First-principles data

Formula, Symmetry, Functional, Remark, Energy of formation [eV/atom]
Rb2Sn2AsBi, P3m1, SevenNet-l3i5 (machine-learned potential), -, -0.33
TiNbAs, P4/nmm, AM05, doubtful: it includes the strain energy of another functional's geometry, -0.53